First-principles data

Cs2ZrF6 (space group #164), (10-10) face, 5.4 Å thick
functional: LDA
surface energy: 0.26 J/m2

Ga3PAsSb (space group #156), (11-20) face, 4.1 Å thick
functional: LDA
remark: doubtful: it includes the strain energy of another functional's geometry
surface energy: 0.59 J/m2

ε-TaN (space group #189), (10-10) face, 6.0 Å thick
functional: MACE-MPA-0 (machine-learned potential)
surface energy: 2.62 J/m2

CaWO4 (space group #88), (001) face, 5.8 Å thick
functional: SCAN
remark: doubtful: it includes the strain energy of another functional's geometry
surface energy: 0.59 J/m2